Computed values

crystal  space group  case  method  remark  surface energy γ [J/m²]
Pd2AuCu2  C2/m  (001) surface, 8.6 Å film  HSE06  doubtful: it includes the strain energy of another functional's geometry  1.5
SSn (001)  P212121  13.9 Å thick  SevenNet-0 (machine-learned potential)  -  0.1
HfN5Nb4 (100)  I4/m  3.5 Å thick  SevenNet-l3i5 (machine-learned potential)  -  1.4
VNiGa  P63/mmc  (10-10) surface, 10.7 Å film  HSE06  doubtful: it includes the strain energy of another functional's geometry  2.1
Co3Fe2 (0001)  R-3m  8.1 Å thick  SevenNet-l3i5 (machine-learned potential)  -  2.5
AgMo5 (100)  P2/m  10.7 Å thick  HSE06  doubtful: it includes the strain energy of another functional's geometry  2.9
ScRhCoSi2  I-4m2  (100) surface, 5.8 Å film  PET-OMat-S (machine-learned potential)  -  2.0
AlMo (110)  Fd-3m  4.4 Å thick  HSE06  doubtful: it includes the strain energy of another functional's geometry  2.3
PbFCl-type ClOY (100)  -  9.7 Å thick  optB88-vdW  doubtful: it includes the strain energy of another functional's geometry  1.0
AlNiRhY2 (100)  Imm2  6.2 Å thick  mBEEF  doubtful: it includes the strain energy of another functional's geometry  1.4
TiIr2  Cmmm  (010) surface, 17.7 Å film  PBEsol  -  3.2
YPd2Zn4  P42/mnm  (100) surface, 11.0 Å film  r²SCAN+D3(BJ)-ATM  -  1.8
CoGeZr (001)  P4/nmm  12.8 Å thick  PBEsol  -  1.5
Hg2MgS3 (010)  Imm2  6.1 Å thick  r2SCAN  -  0.3
Ni6SeSnTe (100)  I4mm  7.4 Å thick  MACE-MPA-0 (machine-learned potential)  -  1.2
IrTa3Zr2 (10-10)  P63/mmc  14.3 Å thick  HSE06  doubtful: it includes the strain energy of another functional's geometry  2.6